Simulation summary

compound, case, method, remark, infrared band strength per cell for out-of-plane polarisation [km/mol]
α-cristobalite SiO2(101) surface with 4.9 single silanol groups per nm², "band of the antisymmetric Ru-C stretch of C bonded to O and Ru (one mode per cell) at the reacting site after the step O-H* + RuCpEt(CO)2 → O-Ru(C5H5)(CO)2* + C2H6, 1.6 nm² surface cell", rev-vdW-DF2, not checked against measurements; the product may have lower forms, 0.2